[DFT (r2SCAN)] MnP-type PdSn, (101) face, outermost layer Sn, subsurface Pd₂Sn: outer atoms move out from slab middle (Sn) = -0.11 Å
[hybrid DFT (HSE06)] Mg₃N₂ [Ia-3], (111) face, outermost layer 3 Mg, subsurface 3 Mg and 6 Mg, from the bulk band edges: ionization potential = 4.08 eV
[DFT (r2SCAN)] rock-salt VN [Fm-3m]: nearest neighbours (V–N) = 2.07 Å
[hybrid DFT (HSE06)] O₄SiZr [I4₁/amd], Al-N pair (Al_Si–N_O) (remark: shallow levels aren't counted): lowest stable charge = -2 e